Simulation summary

formula & symmetry & system & functional & remark & result & experiment \\
\hline
HfSnS2Te2 & Imma & +2.4% biaxial strain in the (001) plane, other dimensions held & rev-vdW-DF2 & - & DOS within ~0.4 eV of E$_{F}$ 0.397 states/eV per atom; total energy per atom referenced to zero strain 7.272 meV per atom; mean biaxial stress (tension positive) 1.565 GPa & - \\
trigonal Nb$_{2}$C (niobium subcarbide) & P$\bar{3}$m1, trigonal & (11$\bar{2}$0) in-plane biaxial strain of -1% & HSEsol & - & theoretical band gap 0.00 eV & unstrained NbC0.5 (alloy, orthorhombic): band gap 0 eV (a metal, no gap) \\
cubic LaMn$_{2}$ & Fd$\bar{3}$m, cubic & using the LaAl$_{2}$ cell parameters & mBEEF & - & net spin moment 2.23 μB/atom & - \\
trigonal MoSn$_{3}$S$_{7}$Te & P3m1, trigonal & - & TPSS & doubtful: it includes the strain energy of another functional's geometry & ΔE$_{f}$ -0.31 eV atom⁻¹ & - \\
tetragonal MoMn$_{2}$Al$_{5}$ & I4/mmm, tetragonal & under uniaxial strain of -1.5% in the [100] direction & HSE06 hybrid DFT & doubtful & atomic volume 14.7 Å³/atom & - \\
orthorhombic Na$_{2}$CdBr$_{4}$ & Cmmm, orthorhombic & - & HSE06 hybrid DFT & - & distance from cadmium to the furthest atom in its first coordination sphere 2.819 Å & - \\
Pb2BiSbTe5 & P1 & - & r2SCAN meta-GGA & - & average electron effective mass 0.24 m₀ & - \\
LiZr3O6 & Cm & - & MS-B86bl & - & theoretical band gap 0.00 eV & - \\
trigonal Zr$_{2}$Pt$_{3}$S$_{5}$Se$_{5}$ & P3m1, trigonal & - & rev-vdW-DF2 & - & ΔE$_{f}$ -0.88 eV atom⁻¹ & - \\
orthorhombic Sc$_{2}$MnZn & Cmmm, orthorhombic & 120° spiral magnetic order & DFT (PBEsol) & - & atomic volume 16.8 Å³/atom & - \\
cubic TaCo$_{4}$Au & F$\bar{4}$3m, cubic & AFM stacking of FM (001) layers & DFT (PBEsol) & - & DOS within ~0.2 eV of E$_{F}$ 1.862 states/eV per atom; maximum atom-resolved spin moment 0.000 Bohr magnetons; energy relative to the ferromagnetically initialized state 29.23 meV per Co atom & - \\
orthorhombic Mn$_{3}$AgAl$_{4}$ & Pmmm, orthorhombic & using the Mn$_{3}$CuAl$_{4}$ cell parameters & PBEsol+DMFT & - & maximum long-time d-shell magnetic moment in the paramagnetic phase 1.595 Bohr magnetons; max. d-shell μ$_{inst}$ 2.345 Bohr magnetons; quasi-particle mass in units of the bare band mass 3.075 & - \\
moganite (silicon dioxide) & - & under uniaxial strain of +1.5% in the [100] direction & non-SCC DFTB (tight binding) & - & total energy per atom referenced to zero strain 0.546 meV per atom; uniaxial stress (+ tensile, − compressive) 0.921 GPa & - \\
rhombohedral In$_{6}$AlSb$_{3}$As$_{4}$ & R3m, rhombohedral & - & r2SCAN meta-GGA & - & ΔE$_{f}$ -0.10 eV atom⁻¹ & - \\
rhombohedral CaS$_{2}$C$_{2}$O$_{6}$H$_{6}$ & R$\bar{3}$, rhombohedral & - & PBEsol+D3(BJ) & doubtful: it includes the strain energy of another functional's geometry & ΔE$_{f}$ -1.12 eV atom⁻¹ & - \\
monoclinic Pb$_{4}$CdS$_{2}$Te$_{3}$ & Cm, monoclinic & - & r2SCAN meta-GGA & - & average electron effective mass 0.26 m₀ & - \\
tetragonal Y$_{2}$O$_{2}$Te (yttrium oxytelluride) & I4/mmm, tetragonal & - & optB88-vdW & - & average electron effective mass 1.99 m₀ & - \\
cubic HfPt$_{7}$ & Fm$\bar{3}$m, cubic & - & r2SCAN meta-GGA & - & atomic volume 15.7 Å³/atom & - \\
Ba3FeSn2O9 & P-3m1 & at 10 GPa & MS1 & doubtful: the cell isn't fully relaxed & DOS within ~0.4 eV of E$_{F}$ 0.168 states/eV per atom; spin polarization near E$_{F}$ -99.49 %; maximum atom-resolved spin moment 1.611 Bohr magnetons & - \\
TiRuAl & Amm2 & - & r2SCAN meta-GGA & - & DOS within ~0.4 eV of E$_{F}$ 0.941 states/eV per atom & - \\
tetragonal Mo$_{4}$N$_{3}$ & I4/mmm, tetragonal & using the Ti$_{4}$N$_{3}$ cell parameters & r2SCAN meta-GGA & - & DOS within ~0.2 eV of E$_{F}$ 0.852 states/eV per atom & - \\
cubic Rh$_{7}$Cd & Fm$\bar{3}$m, cubic & - & WC & - & ΔE$_{f}$ 0.04 eV atom⁻¹ & - \\
CoNi5 & P-62m & +1% biaxial strain in the (0001) plane & DFT (PBEsol) & - & DOS within ~0.2 eV of E$_{F}$ 1.545 states/eV per atom; spin polarization near E$_{F}$ -79.57 %; maximum atom-resolved spin moment 1.796 Bohr magnetons; total energy per atom referenced to zero strain 2.642 meV per atom; mean biaxial stress (tension positive) 4.195 GPa & - \\
orthorhombic Sr$_{2}$BiPO$_{6}$ & Cmc2$_{1}$, orthorhombic & using the Ca$_{2}$BiPO$_{6}$ cell parameters & r2SCAN meta-GGA & - & average electron effective mass 0.94 m₀ & - \\
orthorhombic Zn$_{2}$Ni$_{12}$CuAg & Cmmm, orthorhombic & (001) in-plane biaxial strain of -2.25% & r2SCAN meta-GGA & - & DOS within ~0.4 eV of E$_{F}$ 0.951 states/eV per atom; spin polarization near E$_{F}$ -62.67 %; maximum atom-resolved spin moment 0.658 Bohr magnetons & - \\
PbSbSe2I & C2/m & - & r2SCAN meta-GGA & - & theoretical smallest valence-to-conduction band gap at the same k-point 1.235 eV & - \\
Cr2Os & Fd-3m & - & DFT-LDA & - & DOS within ~0.2 eV of E$_{F}$ 0.758 states/eV per atom & - \\
In3Al3P4As2 & P3m1 & - & HSE06 hybrid DFT & - & theoretical band gap 1.77 eV & - \\
Zn6N & P-31m & - & MACE-MPA-0 (machine-learned potential) & without LO-TO splitting & highest Γ-point phonon frequency 307 cm-1 & - \\
tetragonal Al$_{2}$RuCu$_{2}$ & I4/mmm, tetragonal & - & MS-PBEl & doubtful: it includes the strain energy of another functional's geometry & ΔE$_{f}$ -0.50 eV atom⁻¹ & - \\
Ta3Ti5 & R32 & on the lattice of Ta3W5 & DFT (PBEsol) & - & theoretical band gap 0.00 eV & - \\
monoclinic CrVO$_{4}$ (chromium orthovanadate) & C2/m, monoclinic & - & GW (G0W0 from r²SCAN) & - & theoretical band gap 1.74 eV & CrVO4 (phase II): band gap 2.6 eV \\